r2SCAN+rVV10 run on Zr2Pd (111) surface (space group Fd-3m) finished: surface energy = 2.0 J m⁻²
DFT-r2SCAN run on InGaO2 (space group Ima2), (110) surface finished: surface energy = 0.5 J m⁻²
DFT-r2SCAN run on GaCrSe3 (001) surface (space group Pnma) finished: surface energy = 0.3 J m⁻²
DFT-PBEsol run on CoGe2 (cobalt digermanide) (space group Cmce), (201) surface, spin polarisation off finished: surface energy = 1.4 J m⁻²
DFT-r2SCAN run on Na2CdGeS4 (301) surface (space group I-4) finished: surface energy = 0.4 J m⁻²
DFT-r2SCAN run on ordered FeGa0.25Al0.75 (001) surface (space group Pmmm) finished: surface energy = 1.7 J m⁻²
DFT-r2SCAN run on RbLaSiS4 (210) surface (space group Pnma) finished: surface energy = 0.3 J m⁻²
DFT-r2SCAN run on Ba2Ir3O8 (111) surface (space group C2/m) finished: surface energy = 0.9 J m⁻²
r2SCAN+rVV10 run on MgCdSn2P4 (211) surface (space group I-4) finished: surface energy = 0.9 J m⁻²
DFT-r2SCAN run on ZnAl10O16 (10-1) surface (space group Cm) finished: surface energy = 1.4 J m⁻²
DFT-r2SCAN run on ZrBe8Sn7As12P4 (01-2) surface (space group P1) (remark: may be polar) finished: surface energy = 0.9 J m⁻²
r2SCAN+rVV10 run on Pr2LuBi3 (10-12) surface (space group P-3m1) finished: surface energy = 0.7 J m⁻²